First-principles data

A F dopant on an O site paired with the O vacancy in sinoite (Si$_{2}$N$_{2}$O) (charge +1, C1 but nearly Cs symmetry) was studied in RPBE at r²SCAN's lattice, where its mean separation of the defect's fluorine atom from 2 neighbouring silicon atoms equals 1.807 angstrom.
Within RPBE at r²SCAN's lattice, F on O's site in α-quartz SiO2 in P3221 (charge +1, C1 symmetry) is found to have a mean separation of the defect's fluorine atom from 2 neighbouring silicon atoms of 1.782 angstrom.